According to r²SCAN on HSE06 geometries, the aluminum-fluorine pair (AlSi–FO) in zircon-type HfSiO4 (charge +1, spin 1/2, about C1 symmetry, nucleus: O with 1 Si at 1.63 Å and 2 Hf at 2.11 to 2.31 Å, 2.76 Å from the atom with the most spin) (remark: in a test radical the isotropic part was over 25% off the all-electron value) has an isotropic ¹⁷O hyperfine coupling a of -6.01 MHz and an axial ¹⁷O hyperfine coupling b (A∥ = a + 2b) of -7.79 MHz.
At the r²SCAN on HSE06 geometries level, the fluorine-lithium pair (FO–LiGa) in monoclinic Ga2O3 (charge +2, spin 3/2, on the Ga site with 4 O at a mean 1.84 Å and the O site with 4 Ga at a mean 2.01 Å, about Cs symmetry, nucleus: Ga with 6 O at 1.93 to 2.06 Å, 2.02 Å from the atom with the most spin, mean of 2 alike) (remark: the ground state is unsure; the isotropic part lacks core polarization; in a test radical the isotropic part was over 25% off the all-electron value) shows an isotropic ⁶⁹Ga hyperfine coupling a of -22.4 MHz and an axial ⁶⁹Ga hyperfine coupling b (A∥ = a + 2b) of -0.29 MHz.
At the r²SCAN ΔSCF level, an In atom (with a share of the trapped electrons; neighbours O at 2.15, 2.21, 2.24, 2.28 and 2.40 Å; nearest metal In at 2.78 Å; 2.86 Å from the defect) at interstitial H (charge -1; as a hydroxyl; nearest metals Ga at 2.3 Å, Zn at 2.5 Å, In at 2.6 Å, In at 2.8 Å and Zn at 2.8 Å) in amorphous In-Ga-Zn oxide (In:Ga:Zn = 3:1:2) (remark: not checked against measurements; a learned potential made the glass; it may ionize in a larger cell; metals trap two of the electrons, and in HSE06 such forms are almost never as stable as charge +1; without the cell's charged background, about 0.2 eV higher per unit of positive charge) shows a core-level In 3d binding-energy shift (relative to its element's mean in the defect-free film) of -0.54 eV.
At the RPBE on rescaled r²SCAN geometries level, an additional B atom in a-TaN (averaged over cells, excluding ZPE) (remark: not checked against measurements; for H in metallic glasses such barriers are mostly above the measured ones; a learned potential made the glass) shows an activation energy of permeation (per atom, from α-rhombohedral B) of 2.42 eV.
According to HSE06, substitutional zinc (Zn_Hf) near the interface in an amorphous HfO2-on-InGaZn4O7 stack, both layers amorphous (interface 2, 1.1 Å into amorphous HfO2, O coordination 6, Fermi energy at the top of the a-InGaZn4O7 valence band, referenced to hcp Zn and hcp Hf) (remark: one site in one model; not converged with the cell's size; a hybrid's energy for a metal is a doubtful reference; not checked against measurements) has a formation energy (charge -2) of 11.46 eV.
At the harmonic transition-state theory on r²SCAN+rVV10//rev-vdW-DF2 level, the surface reaction Al(CH3CH(CH2)CH3)2F(ads) → Al(CH3CH(CH2)CH3)2(ads) + F(ads) on Ni2Al3(10-11) with Al termination (remark: the same calculation in rev-vdW-DF2 missed its lab check on barriers) shows a log10 of the forward rate constant in s⁻¹ (200 °C) of 6.0, a log10 of the forward rate constant in s⁻¹ (300 °C) of 7.3, a log10 of the forward rate constant in s⁻¹ (400 °C) of 8.2, a log10 of the backward rate constant in s⁻¹ (300 °C, per site at unit coverages) of 7.8 and a log10 of the reaction probability per collision from the gas (300 °C) of 0.0.
At the LDA level, antipolar orthorhombic (Pbca) HfO2 with Sc on 3.12% of the cation sites and P on 3.12% of the cation sites (stress-free, one quasi-random Hf30ScPO64 cell) (remark: not checked against measurements) shows a shortest edge of the pseudocubic cell of 4.944 Å, a middle edge of the pseudocubic cell of 5.015 Å and a longest edge of the pseudocubic cell of 5.183 Å.
According to RPBE//rev-vdW-DF2, the decomposition of chemisorbed or physisorbed CH3C(CH)NH2 to surface-bound CH3C(C)NH2 and H on Co/Si-terminated CoSi2(110) has an activation barrier from the adsorbed reactant of 1.12 eV.
At the optB88-vdW//rev-vdW-DF2 level, cyclo[CH(SiI)CHCHCHCH](ads) → C5H5(ads) + SiI(ads) over Si-terminated Mo5Si3 (110) (remark: not checked against measurements; a bond is so stretched that an adsorbate may be little more than its pieces) shows a reaction energy (each species adsorbed separately) of 0.21 eV.
At the r²SCAN with semicore states level, an O atom (bonded to 2 In, 1 Ga and 1 Zn at 1.86 to 2.54 Å) in amorphous oxide with a metal composition of In:Ga:Zn = 4:1:1 (melt-quench model no. 7, without defects) (remark: such values missed their lab check; a learned potential made the glass) shows a quadrupole coupling C_Q of ¹⁷O of 3.04 MHz.
At the r²SCAN+rVV10 + harmonic transition-state theory on rescaled rev-vdW-DF2 geometries and vibrations level, out-diffusion of F at the ε-TaN(10-11) surface terminated by N (F overlayer of areal density 4.8 nm⁻² (4 atoms per cell), most weakly held atom rising from its optimal site 2.15 to 4.3 Å beneath the surface to its optimal site no more than 2.15 Å beneath it, remainder left adsorbed) (remark: not checked against measurements; the saddle leads to a state with a displaced host atom) shows a log10 of the rate constant in s⁻¹ (200 °C) of -1.7, a log10 of the rate constant in s⁻¹ (300 °C) of 0.9 and a log10 of the rate constant in s⁻¹ (400 °C) of 2.7.
According to LAK on r²SCAN geometries, an O atom (bonded to 1 In and 2 Ga; 2.67 Å from the defect) at an O vacancy holding two H (charge +2; as one H on metal and a hydroxyl; the missing O was bonded to 2 In and 1 Ga; nearest metals Ga at 1.9 Å, In at 2.3 Å, In at 2.4 Å, In at 3.4 Å and Ga at 3.5 Å) in amorphous In-Ga-O with In:Ga = 1:2 (remark: such values missed their lab check; a learned potential made the glass; includes a lasting rearrangement of the glass) has a quadrupole coupling C_Q of ¹⁷O of 5.39 MHz.